Simulation summary

When RuCo2GeSi2 (Amm2) (+2% uniaxial strain along [001]) is calculated with DFT-r2SCAN, the density of electronic states g(E) within roughly 0.2 eV on either side of the Fermi level is 0.227 states/eV per atom, the spin polarization near the Fermi level is 32.43 %, the largest on-site spin moment is 1.047 Bohr magnetons, the energy relative to the unstrained structure is 2.787 meV/atom and the uniaxial stress σ (positive in tension) is 3.697 GPa.
When In$_3$AlO (indium aluminum oxide) (Pm$\bar{3}$m) is calculated with DFT-PBEsol, the density of electronic states g(E) within roughly 0.2 eV on either side of the Fermi level is 0.590 states/eV per atom, the elastic tensor component C$_{11}$ is 57.32 GPa, the elastic tensor component C$_{12}$ is 56.97 GPa and the elastic tensor component C$_{44}$ is -7.28 GPa.
We ran DFT-PBEsol on Hf$_5$ZrSn$_2$Ge (hafnium zirconium tin germanide) (Amm2) (uniaxial strain ε = -1.2% along [010]) and found that its density of electronic states g(E) within roughly 0.2 eV on either side of the Fermi level is 0.366 states/eV per atom, its energy relative to the unstrained structure is 1.621 meV/atom and its uniaxial stress σ (positive in tension) is -2.038 GPa.
When intermetallic Au$_4$Ga$_3$Bi$_3$ (P3m1) ((0001) plane strained biaxially by +1%, remaining dimensions unchanged) is calculated with r2SCAN+SOC, the density of electronic states g(E) within roughly 0.2 eV on either side of the Fermi level is 0.398 states/eV per atom.
When intermetallic TaNbCo$_4$Mo$_2$ (P$\bar{4}$m2) (keeping the TaNbW$_4$Mo$_2$ lattice) is calculated with DFT-PBEsol, the density of electronic states g(E) within roughly 0.2 eV on either side of the Fermi level is 1.940 states/eV per atom, the spin polarization near the Fermi level is -21.91 % and the largest on-site spin moment is 1.887 Bohr magnetons.
When InAlSe$_2$ (indium aluminum selenide) (P4/mmm) (keeping the InSbSe$_2$ lattice) is calculated with DFT-PBEsol, the density of electronic states g(E) within roughly 0.2 eV on either side of the Fermi level is 0.514 states/eV per atom and the average band velocity magnitude at E$_F$ is 7.422 10⁵ m/s.
When NpAu2Si2 (I4/mmm) is calculated with PBEsol+SOC, the density of electronic states g(E) within roughly 0.2 eV on either side of the Fermi level is 1.450 states/eV per atom, the largest on-site spin moment is 3.366 Bohr magnetons and the maximum absolute local orbital moment is 3.480 Bohr magnetons.
We ran PBEsol+D3 on intermetallic Mg$_4$Pb (P$\bar{3}$m1) and found that its density of electronic states g(E) within roughly 0.2 eV on either side of the Fermi level is 0.368 states/eV per atom.